Computed values

| compound | symmetry | system | functional | volume [Å³ per atom] |
|---|---|---|---|---|
| orthorhombic O3SrZn2 | Immm | -3% biaxial strain in the (001) plane | GGA-PBEsol | 12 |